{"compound": "Mo thermal ALD on the Mo(110) surface with Mo(acac)3 as the precursor and HCOOH as the co-reactant", "system": "doses: 10 Pa for 2 s then 100 Pa for 10 s, with 5 s purges, acac: acetylacetonate", "method": "a mean-field microkinetic model on RPBE//rev-vdW-DF2 (worse than guessing on published processes)", "remark": "this model missed its lab check; the precursor already loosens a ligand as it lands; the model has no sink for the precursor's carbon, so any that stays limits growth; saturation is unsure, as dense layers rebuild the surface; self-limited growth, with solid Mo4O11 favoured", "net Mo GPC at 300 °C [atoms/nm²]": 0.74}